First-principles data

Compound  Space group  Method  Result
Ag3Ba4Ge20  No. 223  r²SCAN  E_form -0.3 eV/atom
LiNdO4Ti  No. 129  r²SCAN  E_form -3.3 eV/atom
MnRa3S5  No. 176  r2SCAN+rVV10  cell volume per atom 27 Å^3/atom
cubic perovskite AgF3Mg  -  r²SCAN  net magnetic moment μ 0.0 μB/atom